Calculated properties

Calculations on hexagonal Pt6Nb4Ti5B18 in P-6m2 with r2SCAN yield a ΔE_f of -0.8 eV atom⁻¹.
Calculations on Hf10Tl2Ga3C6 in P-6m2 with r2SCAN yield a ΔE_f of -0.8 eV atom⁻¹.
With r2SCAN, we obtain for tetragonal TiSiSe in P4/nmm a ΔE_f of -0.9 eV atom⁻¹.
With r2SCAN+rVV10, we obtain for monoclinic Hf3InS6 in Cm a ΔE_f of -1.6 eV atom⁻¹.
Calculations on orthorhombic HgBaS2 in Pmc21 with r2SCAN+rVV10 yield a ΔE_f of -1.4 eV atom⁻¹.
Calculations on orthorhombic Na7O6P in Pna21 with r2SCAN yield a ΔE_f of -1.9 eV atom⁻¹.
Calculations on tetragonal In4Li3KTe8 in P-4 with r2SCAN+rVV10 yield a ΔE_f of -0.7 eV atom⁻¹.
With r2SCAN, we obtain for KPd4Pt4Si8 in P4 a ΔE_f of -0.6 eV atom⁻¹.